Computed values

Calculations on the reaction MoF6* → MoF5* + F* on Si-terminated Mo3Si(110) precovered with 8.9 Si per nm² (1.35 nm² cell) with RPBE//rev-vdW-DF2 (remark: further bonds break past the saddle) yield an activation barrier from the adsorbed reactant of 0.38 eV, an energy of the transition state relative to the gas-phase reactant of -0.82 eV and an energy of the transition state less that on the clean surface, both relative to the gas of -0.60 eV.

With optB88-vdW//rev-vdW-DF2, we obtain for the reaction Ru(acac)3* → Ru(CH3C(O)CC(CH3)O)(acac)2* + H* on Al-terminated RuAl(100) precovered with 14.9 Al per nm² (1.61 nm² cell, acac: acetylacetonate) (remark: the same calculation in rev-vdW-DF2 missed its lab check on clean surfaces' barriers; the barrier may be far too high, as the path may not begin at the reactant's lowest pose; the layer is metastable; the barrier may be too low, as DFT didn't follow the whole path) an activation barrier from the adsorbed reactant of 1.93 eV and an energy of the transition state relative to the gas-phase reactant of -2.34 eV.

Calculations on the reaction Rh(CH2CHCH2)3* → Rh(CH2CHCH2)2* + CH2CHCH2* on Rh(211) precovered with 7.9 NH per nm² (1.78 nm² cell) with r2SCAN+rVV10//rev-vdW-DF2 (remark: the same calculation in rev-vdW-DF2 missed its lab check on clean surfaces' barriers; an adsorbed state may be short-lived; the slab's lower magnetic state isn't used) yield an activation barrier from the adsorbed reactant of 0.13 eV.

Calculations on the surface reaction SiH(ads) → H(ads) + Si(ads) on Ir(100) with r2SCAN+rVV10//rev-vdW-DF2 (remark: the same calculation in rev-vdW-DF2 missed its lab check) yield an activation barrier from the adsorbed reactant of 0.86 eV.

With r2SCAN+rVV10//rev-vdW-DF2, we obtain for AlFI(ads) → AlI(ads) + F(ads) on Al-terminated NiAl(100) (remark: the same calculation in rev-vdW-DF2 missed its lab check) an activation barrier from the adsorbed reactant of 0.33 eV.

With optB88-vdW//rev-vdW-DF2, we obtain for the reaction cyclo[C(CC)CHCHCHCH]* → CHCHCHCHCCC* on Mo(110) precovered with 10.7 O per nm² (1.12 nm² cell) (remark: the same calculation in rev-vdW-DF2 missed its lab check on clean surfaces' barriers; the layer rearranges into a higher form than its reference, and a lower one may exist; the layer has a lower arrangement that the search missed; the barrier may be far too high, as the path may not begin at the reactant's lowest pose) an activation barrier from the adsorbed reactant of 1.44 eV and a reverse activation barrier from the adsorbed product of 0.88 eV.

Calculations on the surface reaction Hf(NH)Cl<sub>3</sub>_ads → Hf(NH)Cl<sub>2</sub>_ads + Cl_ads on HfN(100), Hf/N termination with optB88-vdW//rev-vdW-DF2 (remark: the same calculation in rev-vdW-DF2 missed its lab check) yield an activation barrier from the adsorbed reactant of 0.88 eV.

With optB88-vdW//rev-vdW-DF2, we obtain for the reaction Ru(Me-amd)2(CO)2* → Ru(CH3NC(CH3)NCH2)(Me-amd)(CO)2* + H* on Ru(0001) precovered with 5.0 CH3 per nm² (1.59 nm² cell, Me-amd: N,N'-dimethylacetamidinate) (remark: the same calculation in rev-vdW-DF2 missed its lab check on clean surfaces' barriers) an activation barrier from the adsorbed reactant of 0.68 eV.

Calculations on AlH(CH<sub>3</sub>)(ads) → Al(CH<sub>3</sub>)(ads) + H(ads) on Al-terminated Ni<sub>2</sub>Al<sub>3</sub>(10-11) with RPBE//rev-vdW-DF2 yield an activation barrier from the adsorbed reactant of 0.27 eV.

With rev-vdW-DF2, we obtain for the elementary step SiH<sub>3</sub>Cl* → SiH<sub>2</sub>Cl* + H* on NiSi(111) (Ni/Si termination, CH<sub>2</sub>CHCH<sub>2</sub> precoverage 1.7 nm⁻²) (in-plane cell area 1.16 nm²) (remark: this method missed its lab check on clean surfaces' barriers; the barrier may be too low, as DFT didn't follow the whole path) an activation barrier from the adsorbed reactant of 0.01 eV, a reverse activation barrier from the separately adsorbed products of 1.12 eV and an energy of the transition state relative to the gas-phase reactant of -0.50 eV.

Calculations on the reaction RhCl3* → RhCl2* + Cl* on Si-terminated MnP-type RhSi(011) (axes b < a < c) precovered with 7.6 Cl per nm² (1.58 nm² cell) with r2SCAN+rVV10//rev-vdW-DF2 (remark: the same calculation in rev-vdW-DF2 missed its lab check on clean surfaces' barriers; the layer rearranges into a higher form than its reference, and a lower one may exist; an adsorbed state may be short-lived) yield an activation barrier from the adsorbed reactant of 0.19 eV.

Calculations on the PH<sub>2</sub>* → PH* + H* step on the (001) face of Al/Cu-terminated η2-CuAl, indexed with b < c < a with rev-vdW-DF2 (remark: this method missed its lab check) yield an activation barrier from the adsorbed reactant of 0.93 eV.

Calculations on the reaction Co(CO)3(NO)* → Co(CO)2(NO)* + CO* on Co/Si-terminated CoSi2(110) with RPBE//rev-vdW-DF2 (remark: a bond is so stretched that an adsorbate may be little more than its pieces; a ligand is bound by another atom than usual; the barrier may be far too high, as the path may not begin at the reactant's lowest pose; it probably has a faster way to split; the saddle is mainly another motion than the bond's breaking) yield an activation barrier from the adsorbed reactant of 0.67 eV.

Calculations on the surface reaction CH<sub>2</sub>C* → CHC* + H* over θ-CuAl<sub>2</sub>(101) (Al/Cu termination) with rev-vdW-DF2 (remark: this method missed its lab check; the surface itself rearranges) yield an activation barrier from the adsorbed reactant of 1.12 eV.

Calculations on SiBr<sub>3</sub>N(CH<sub>3</sub>)<sub>2</sub>* dissociation to SiBr<sub>2</sub>N(CH<sub>3</sub>)<sub>2</sub>* + Br* over Si-terminated HfSi(210) (lattice constants b < c < a) with rev-vdW-DF2 (remark: this method missed its lab check; the saddle is mainly another motion than the bond's breaking) yield an activation barrier from the adsorbed reactant of 0.13 eV and an energy of the transition state relative to the gas-phase reactant of -0.98 eV.

With r2SCAN+rVV10//rev-vdW-DF2, we obtain for the elementary step RhF<sub>6</sub>* → RhF<sub>5</sub>* + F* on RhAl(110) (Al/Rh termination, Rh precoverage 15.8 nm⁻²) (in-plane cell area 1.01 nm²) (remark: the same calculation in rev-vdW-DF2 missed its lab check on clean surfaces' barriers; the surface itself rearranges; may include the slab's own magnetism; the program warned about an electronic state) an activation barrier from the adsorbed reactant of 0.27 eV.

Calculations on SiCl<sub>4</sub>* → SiCl<sub>3</sub>* + Cl* on N-precovered, Si-terminated tetragonal WSi<sub>2</sub>(112) (7.2 N/nm²) (in-plane cell area 1.24 nm²) with r2SCAN+rVV10//rev-vdW-DF2 (remark: the same calculation in rev-vdW-DF2 missed its lab check on clean surfaces' barriers; the surface itself rearranges; the barrier may be too high, as the path starts above the reactants' lowest state; the saddle has no imaginary mode on a rigid slab; the layer rearranges into a higher form than its reference, and a lower one may exist) yield an activation barrier from the adsorbed reactant of 1.57 eV and a reverse activation barrier from the separately adsorbed products of 2.86 eV.

Calculations on the reaction Mo((CH3)3CN)(N(CH3)2)2* → Mo((CH3)3CN)(N(CH3)2)* + N(CH3)2* on Mo/Si-terminated tetragonal MoSi2(110) with r2SCAN+rVV10//rev-vdW-DF2 (remark: the same calculation in rev-vdW-DF2 missed its lab check) yield an activation barrier from the adsorbed reactant of 0.72 eV.

With r2SCAN+rVV10//rev-vdW-DF2, we obtain for Si<sub>3</sub>H<sub>8</sub>* → SiH<sub>3</sub>SiH<sub>2</sub>* + SiH<sub>3</sub>* on C54-TiSi<sub>2</sub>(111) (Si-terminated) with 5.9 I/nm² preadsorbed (in-plane cell area 1.36 nm²) (remark: the same calculation in rev-vdW-DF2 missed its lab check on clean surfaces' barriers; it may split as it lands; the layer has a lower arrangement that the search missed; the layer rearranges into a higher form than its reference, and a lower one may exist) an activation barrier from the adsorbed reactant of 1.25 eV.

With RPBE//rev-vdW-DF2, we obtain for the reaction cyclo[C(CH2)CCHCHCH]* → cyclo[CCCHCHCH]* + CH2* on Si-terminated ZrSi2(021) (axes c < a < b) (remark: the barrier may be far too high, as the path may not begin at the reactant's lowest pose) an activation barrier from the adsorbed reactant of 1.40 eV.

Calculations on the dissociation step *CH<sub>3</sub>N(CH)CH<sub>2</sub> → *CH<sub>3</sub>NCH<sub>2</sub> + *CH on the (111) facet of Pt with rev-vdW-DF2 (remark: this method missed its lab check) yield an activation barrier from the adsorbed reactant of 1.31 eV.